Simulation summary

With r2SCAN+rVV10, we obtain for CN adsorbed on the clean Cu(111) surface (coverage 1.14 per nm², intact) a shortest bond from adsorbate C to surface Cu of 2.03 Å and a largest change in C-N bond length on adsorption of 0.013 Å.